Calculated properties

compound  space group  system  measured  theory  remark  WF [eV]
NiNbO4(010) slab  P2/c  10.9 Å film  -  GGA-PBEsol  -  7.36
Cu  -  slab model of the (110) surface, about 10 Å thick, with Fe for the outermost Cu  -  GGA-PBEsol  -  4.04
K2WCl6(111) slab  Fm-3m  17.3 Å film  -  GGA-PBE  -  4.17
MnCoP(010) slab  Pnma  3.4 Å film  -  r²SCAN  doubtful  4.32
t-Te(10-11) slab  -  8.4 Å film  Te (A8, P3121): work function = 4.73 eV (thermionic)  GGA-PBE  -  5.19
CoAg  P-6m2  (11-20) surface, 4.1 Å film  -  RPBE  -  4.19
TiO2  -  (110) film, about 10 Å thick, with S for the outermost O  -  LDA  -  6.03
NiB  Cmcm  (001) surface, 10.4 Å film  -  r²SCAN  -  5.26